Calculated properties

* monoclinic HfO2 (space group P21/c), Mg on Hf's site next to Nb on Hf's site, in its lowest form at each charge: HSE06 (remark: the pair may not be bound; the supercell may bias an open shell's anisotropy; its two charges lie on unlike sites or axes; not checked against measurements) ε(-2/-3) − E_VBM at ΔV/V = -1.5% (hydrostatic) 5.123 eV, ε(-2/-3) − E_VBM at ΔV/V = +1.5% (hydrostatic) 4.952 eV, (-2/-3) charge transition level above the VBM at -2% biaxial strain in the (001) plane 5.248 eV, (-2/-3) charge transition level above the VBM at +2% biaxial strain in the (001) plane 4.832 eV, Fermi level above EV at which the stable charge state changes between -2 and -3, at -1% strain under uniaxial stress along [100] 5.095 eV, Fermi level above EV at which the stable charge state changes between -2 and -3, at +1% strain under uniaxial stress along [100] 4.964 eV
* 4H-silicon carbide (space group P63mc, no. 186), complex formed by an O dopant on a C site and an Al dopant on a Si site, energetically preferred configuration in each charge state: HSE06 (remark: not checked against measurements) ε(+1/0) − E_VBM at ΔV/V = -1.5% (hydrostatic) 2.643 eV, ε(+1/0) − E_VBM at ΔV/V = +1.5% (hydrostatic) 2.504 eV, (+1/0) charge transition level above the VBM at -2% biaxial strain in the (001) plane 2.678 eV, (+1/0) charge transition level above the VBM at +2% biaxial strain in the (001) plane 2.259 eV, defect level E(+1/0) − Ev in the most stable orientation, uniaxially stressed along [100] to -1% strain 2.492 eV, defect level E(+1/0) − Ev in the most stable orientation, uniaxially stressed along [100] to +1% strain 2.437 eV